HSE06 ΔSCF on r2SCAN geometries gives a monovacancy next to a H interstitial in cubic diamond (carbon) (charge -3, atom: C with 1 H at 1.11 Å and 3 C at 1.51 Å, 1.1 Å from the defect) (remark: such values missed their lab check; one k-point can split like atoms by about 0.3 eV; it made C-H's shift too negative) an E_B(C 1s) − E_B(C 1s, perfect crystal) of -4.24 eV.